DFT results

12.5 cat.% La-doped tetragonal (P42/nmc) HfO2 with charge-compensating vacancies on 3.12% of the oxygen sites and the dopants filling consecutive cation planes perpendicular to the c axis of the polar phase, no external stress, supercell composition Hf28La4O62 by DFT-PBEsol (remark: not checked against measurements; the tetragonal cell is distorted, and is tetragonal only on average) → short lattice constant of the pseudocubic cell 5.115 angstrom, second-longest pseudocubic lattice parameter 5.156 angstrom, largest pseudocubic lattice parameter 5.170 angstrom
polar Pca2₁ Hf0.5Zr0.5O2 containing Ba on 3.12% of cation sites together with compensating O-site vacancies on 1.56% of O sites, Zr16Hf15BaO63 SQS supercell, one configuration, matched to the polar phase's (001) plane at -2% biaxial strain, own lowest-energy orientation by r²SCAN+rVV10 (remark: not checked against measurements) → short lattice constant of the pseudocubic cell 4.942 angstrom, second-longest pseudocubic lattice parameter 5.167 angstrom, largest pseudocubic lattice parameter 5.289 angstrom